DFT results

Task: estimate the r2SCAN+rVV10 result for a-Hf₀.₅₉Si₀.₄₁O₂ (remark: a learned potential made the glass).
Answer: harmonic specific heat at 500 K 0.425 J/g·K and harmonic specific heat at 600 K 0.445 J/g·K

Task: estimate the r2SCAN+rVV10 result for a-Al₀.₆₅Si₀.₃₅O₁.₆₇₅ (remark: a learned potential made the glass).
Answer: harmonic specific heat at 500 K 0.998 J/g·K and harmonic specific heat at 600 K 1.06 J/g·K

Q: What does r2SCAN+rVV10 give for a-As₀.₀₅Te₀.₇₈Se₀.₀₆S₀.₁₁ (remark: a learned potential made the glass)?
A: The harmonic specific heat at 500 K is 0.221 J/g·K and the harmonic specific heat at 600 K is 0.222 J/g·K.

Task: estimate the r2SCAN result for amorphous Fe–Co–B alloy (80 at.% Fe, 10 at.% Co and 10 at.% B) (remark: a learned potential made the glass).
Answer: harmonic specific heat at 100 K 0.237 J/g·K, harmonic specific heat at 150 K 0.330 J/g·K, harmonic specific heat at 200 K 0.381 J/g·K, harmonic specific heat at 250 K 0.412 J/g·K, harmonic specific heat at 300 K 0.431 J/g·K and harmonic specific heat at 400 K 0.452 J/g·K

Q: What does r2SCAN+rVV10 give for amorphous aluminum silicon oxynitride (Si/(Al+Si) = 0.23, N/(N+O) = 0.5) (remark: a learned potential made the glass)?
A: The harmonic specific heat at 100 K is 0.194 J/g·K, the harmonic specific heat at 150 K is 0.362 J/g·K, the harmonic specific heat at 200 K is 0.517 J/g·K, the harmonic specific heat at 250 K is 0.648 J/g·K, the harmonic specific heat at 300 K is 0.754 J/g·K and the harmonic specific heat at 400 K is 0.904 J/g·K.

Q: What does r2SCAN+rVV10 give for a-Si–N (54 at.% Si and 46 at.% N, ρ = 2.952 g/cm³) (remark: a learned potential made the glass)?
A: The harmonic specific heat at 500 K is 0.926 J/g·K and the harmonic specific heat at 600 K is 0.985 J/g·K.

Task: estimate the r2SCAN result for amorphous Ti–Zr alloy (60 at.% Ti and 40 at.% Zr) (remark: a learned potential made the glass; some cells are partly ordered).
Answer: harmonic specific heat at 100 K 0.246 J/g·K, harmonic specific heat at 150 K 0.308 J/g·K, harmonic specific heat at 200 K 0.337 J/g·K, harmonic specific heat at 250 K 0.352 J/g·K, harmonic specific heat at 300 K 0.361 J/g·K and harmonic specific heat at 400 K 0.370 J/g·K

Q: What does r2SCAN+rVV10 give for a-Al₀.₅₇B₀.₃₅Si₀.₀₈O₁.₅₄ (remark: a learned potential made the glass)?
A: The harmonic specific heat at 100 K is 0.252 J/g·K, the harmonic specific heat at 150 K is 0.422 J/g·K, the harmonic specific heat at 200 K is 0.574 J/g·K, the harmonic specific heat at 250 K is 0.703 J/g·K, the harmonic specific heat at 300 K is 0.809 J/g·K and the harmonic specific heat at 400 K is 0.967 J/g·K.